Experimentally, MnPt3 (Pm-3m) has a saturation moment per atom of 1.01 μB (Cu3Au type, 0 K, ordered state). We ran r²SCAN on L12 MnPt₃ in Pm-3m and found that its magnetic moment is 1.15 μB per atom.